Calculated properties

HSE06 run on AuInSTe (Cc) finished: minimum optical phonon frequency ω_min at the Γ point (imaginary modes negative) = 25.43 1/cm
SevenNet-0 (machine-learned potential) run on Sc6Pd3Li2Ag (Immm) finished: transverse elastic wave velocity in the polycrystal = 1.288 km s⁻¹, elastic-constant Debye temperature TD = 163.7 K
MACE-MPA-0 (machine-learned potential) run on Pd5AlGe (P4/mmm) finished: minimum optical phonon frequency ω_min at the Γ point (imaginary modes negative) = 84.32 1/cm
r²SCAN+SOC run on MgAg2Se4 (I4_1/a) finished: computed E_gap = 0.0 eV